DFT results

Cu2O(100) with 5.6 bridging OH per nm² (a model of copper's native oxide), reaction O-H* + Mo(NtBu)2(NMe2)2 → O-Mo(NtBu)(NHtBu)(NMe2)2* (Mo(NtBu)2(NMe2)2 = bis(tert-butylimido)bis(dimethylamido)molybdenum), 1.43 nm² cell; rev-vdW-DF2//r2SCAN+rVV10 (remark: r2SCAN+rVV10 missed its lab check on barriers; a higher saddle may lie on the way; an unconfirmed saddle); activation barrier from the adsorbed state: 0.79 eV; apparent barrier (transition state vs. separated reactants): -0.24 eV
Ti(N(CH3)2)2(NH)Cl2 adsorbed on N/Ti-terminated TiN(100); rev-vdW-DF2 (remark: this method missed its lab check); energy of formation from Ti(s), CH4(g), NH3(g), HCl(g) and H2(g): -3.70 eV
(Al, H) co-doped rutile TiO2 (2 Ti-site Al and 2 interstitial H in 8 f.u.), energetically most favorable arrangement found, stress-free (P1), referred to the ideal rutile cell with a ≤ b; PBEsol (remark: not checked against measurements); unit cell parameter a: 4.477 Å; lattice constant b: 4.692 Å; lattice parameter c: 2.917 Å; volume per formula unit: 30.63 Å³; maximum deviation of the cell angles from 90°: 1.9 deg
amorphous InGaZnO4 (cooled at 3 K/ps), O atom (bonded to 1 In, 1 Ga and 1 Zn; 3.21 Å from the defect) at an O vacancy (charge 0; the missing O was bonded to 1 Ga and 2 Zn; nearest metals Zn at 1.5 Å, Ga at 1.7 Å, Zn at 1.9 Å, Zn at 3.2 Å and Zn at 3.5 Å); r2SCAN (remark: such values missed their lab check; a learned potential made the glass); NQCC C_Q for ¹⁷O: 4.63 MHz; EFG tensor asymmetry: 0.43
reaction TaCp(CO)4(g) + 2 SiH3CH3(g) → TaSi2(s) + 7/3 CH3CCH(g) + 4 CO(g) + 23/6 H2(g); RPBE//rev-vdW-DF2 (remark: this method missed its lab check, putting depositions too far uphill); ZPE-uncorrected reaction energy (electronic energies only): 6.46 eV; reaction free energy at 200 °C with each gas at 1 bar: 1.19 eV; reaction free energy at 300 °C with each gas at 1 bar: 0.21 eV; reaction free energy at 400 °C with each gas at 1 bar: -0.76 eV
decomposition of adsorbed Mo(NH3)F2 to adsorbed MoF2 and NH3 over the Mo/N-terminated (001) surface of β-Mo2N; harmonic transition-state theory on r2SCAN+rVV10//rev-vdW-DF2 (remark: the same calculation in rev-vdW-DF2 missed its lab check on barriers; the program warned about an electronic state); log10 of the site-normalized backward rate constant in s⁻¹ at unit coverages, 300 °C: 6.8
a-GaZnO (Ga:Zn = 5:1), O atom (bonded to 2 Ga and 1 Zn; 3.03 Å from the defect) at an O vacancy holding one H (charge +1; as H on metal; the missing O was bonded to 2 Ga and 2 Zn; nearest metals Ga at 1.9 Å, Zn at 2.0 Å, Zn at 2.3 Å, Ga at 2.4 Å and Ga at 3.2 Å); r2SCAN (remark: such values missed their lab check; a learned potential made the glass); NQCC C_Q for ¹⁷O: 3.57 MHz; EFG tensor asymmetry: 0.68
vitreous HfO2, one He atom, at the bottleneck of one simulation cell, within a ring of 3 Hf and 3 O, centered 1.62 Å from the nearest atom of the unperturbed glass, shortest contact He···O 1.94 Å; r2SCAN+rVV10 (remark: not checked against measurements; a learned potential made the glass); permeation activation energy EP (maximum along the most favorable pathway through the glass, measured from the free gas): 2.18 eV; energy barrier for diffusion along the easiest path through the glass (highest point minus lowest-energy site): 1.59 eV; ZPVE contribution to the permeation energy barrier: 0.10 eV
NiSi (space group Pnma, no. 62), hydrogen diffusing interstitially, ∥ [100], direction of lowest diffusivity, no quantum tunneling; r2SCAN+rVV10 + harmonic transition-state theory on rescaled r2SCAN geometries and vibrations (remark: not checked against measurements); log₁₀ D (D in m²/s) at 100 °C: -12.5; log₁₀ D (D in m²/s) at 400 °C: -9.5; log₁₀ D (D in m²/s) at 800 °C: -8.2; effective activation energy of diffusivity, −kB d(ln D)/d(1/T), at 400 °C: 0.49 eV; log10 D0 (D0 in m²/s, T = 400 °C): -5.9
clean Ru(0001) vs. methylated amorphous SiO2 as a proxy for SiOCH, with Si-CH3 and OH densities of 2.8 and 1.4 nm⁻², initial uptake of (2,4-dimethylpentadienyl)(ethylcyclopentadienyl)ruthenium after the inhibitor 3-hexyne (100 Pa; a layer with a one-molecule gap in each cell wherever it stays), partial pressure of the precursor: 10 Pa; transition-state theory on r2SCAN+rVV10 (no better than guessing on published processes) (remark: this method missed its lab check on sticking probabilities; first steps on ideal surfaces, not a film's selectivity; one patch of a glass that a learned potential made; the limits are for a further step that takes 1 s or no time; the slab may have a lower form; this approach missed its lab check on selectivity; uptake on Ru(0001) is rough; uptake on SiOCH may be too low); log10 uptake-rate ratio, Ru(0001) over SiOCH, at 150 °C (lower bound): 0.8; orders of magnitude by which uptake on Ru(0001) is faster than on SiOCH at 150 °C, upper limit: 2.3
amorphous SiO2 with 4.1×10¹⁴ OH/cm², reaction O-H* + O-Si(nPr)Cl2* → (O)2Si(nPr)Cl* + HCl (later ligand exchange; following O-H* + Si(nPr)Cl3 → O-Si(nPr)Cl2* + HCl; the grafted Si is bonded to one O of the surface), 1.45 nm² slab cell; r2SCAN+rVV10 (remark: one patch of a glass that a learned potential made); q_Bader of the reacting Si atom at the TS: 3.04 e; q_Bader of the reacting Cl atom at the TS: -0.70 e
gaseous SO2Cl⁻, singlet, anion of: chlorodioxosulfur; ωB97X-D3(BJ); zero point energy (ZPE): 0.236 eV